DFT results

Within LAK, the (11-20) surface of Mg2AsI (R3m) (8.8 Å film) (remark: doubtful: it includes the strain energy of another functional's geometry) is found to have a surface energy γ of 0.36 J m⁻².

A (100) slab of Ir$_3$Rh (I4/mmm, no. 139) (3.8 Å slab) was studied in PBEsol, where its surface energy γ equals 3.19 J m⁻².

Within PET-OMAD-S (machine-learned potential), a (11$\bar{2}$0) slab of PdAu (R$\bar{3}$m, no. 166) (8.5 Å slab) is found to have a surface energy γ of 1.61 J m⁻².

A (0001) slab of CoAlO$_3$ (R$\bar{3}$, no. 148) (17.1 Å slab) was studied in PBEsol, where its surface energy γ equals 1.64 J m⁻².

Within revPBE, the (100) surface of PtPdSi2 (Pmn21) (7.1 Å film) (remark: doubtful: it includes the strain energy of another functional's geometry) is found to have a surface energy γ of 1.30 J m⁻².

Within LDA, a (010) slab of Cd$_3$HgTe$_4$ (Cm, no. 8) (4.6 Å slab) (remark: doubtful: it includes the strain energy of another functional's geometry) is found to have a surface energy γ of 0.26 J m⁻².

A (110) slab of rock-salt ZrN (11.4 Å slab) was studied in PBEsol (remark: doubtful: it includes the strain energy of another functional's geometry), where its surface energy γ equals 2.85 J m⁻².

Within r²SCAN, a (100) slab of TiMoSi$_2$ (Pmn2$_1$, no. 31) (4.0 Å slab) (remark: doubtful: it includes the strain energy of another functional's geometry) is found to have a surface energy γ of 2.04 J m⁻².

Within PBE, a (11$\bar{2}$0) slab of InGa$_2$PAs$_2$ (P3m1, no. 156) (10.3 Å slab) is found to have a surface energy γ of 0.47 J m⁻².

Within PBEsol, the (100) surface of PdAg2 (C2/m) (6.9 Å film) is found to have a surface energy γ of 1.21 J m⁻².

Within PBE, a (100) slab of PNbS$_4$ (I$\bar{4}$, no. 82) (14.1 Å slab) (remark: doubtful: it includes the strain energy of another functional's geometry) is found to have a surface energy γ of -0.13 J m⁻².

A (100) slab of low cristobalite (SiO$_2$) (7.6 Å slab) was studied in optB86b-vdW (remark: doubtful: it includes the strain energy of another functional's geometry), where its surface energy γ equals 0.56 J m⁻². In the lab, SiO2 (amorphous) shows a mean surface energy of 0.259 J/m² (296 K, heat of solution).